At the r2SCAN meta-GGA level, the Pd₂Si/Ga₂AsSb (001) metal-semiconductor junction shows an interface energy of 0.726 J/m².
At the r2SCAN meta-GGA level, the Ba/Si (111) metal-semiconductor junction shows an interface energy of -0.302 J/m².
At the r2SCAN meta-GGA level, the TiN/AlAs (110) metal-semiconductor junction shows an interface energy of 1.94 J/m².
According to r2SCAN meta-GGA, the TiGe₂/InGaAs₂ (110) metal-semiconductor junction has an interface energy of 0.838 J/m².
According to r2SCAN meta-GGA, the Er₃Si₅/GaP (100) metal-semiconductor junction has an interface energy of -0.0406 J/m².
According to r2SCAN meta-GGA, the Mo₅Si₃/Si (111) metal-semiconductor junction has an interface energy of 1.43 J/m².
At the r2SCAN meta-GGA level, the Tb/BP (110) metal-semiconductor junction shows an interface energy of -1.53 J/m².
At the r2SCAN meta-GGA level, the C₄₉-TiSi₂/BP (110) metal-semiconductor junction shows an interface energy of 1.73 J/m².
At the r2SCAN meta-GGA level, the Y₅Ge₃/Si (111) metal-semiconductor junction shows an interface energy of 0.160 J/m².
According to r2SCAN meta-GGA, the Er₃Si₅/Si (100) metal-semiconductor junction has an interface energy of 0.942 J/m².
According to r2SCAN meta-GGA, the YAs/InAlP₂ (001) metal-semiconductor junction has an interface energy of -0.269 J/m².
At the r2SCAN meta-GGA level, Cu on InP(110) shows an interface energy of 1.02 J/m².
At the r2SCAN meta-GGA level, the ZrGe₂/InGaAs₂ (110) metal-semiconductor junction shows an interface energy of 0.625 J/m².
According to r2SCAN meta-GGA, ScSi on BAs(110) has an interface energy of 0.310 J/m².
At the r2SCAN meta-GGA level, WSi2 on SiGe(110) shows an interface energy of 1.81 J/m².
At the r2SCAN meta-GGA level, the Au/Si (111) metal-semiconductor junction shows an interface energy of 0.468 J/m².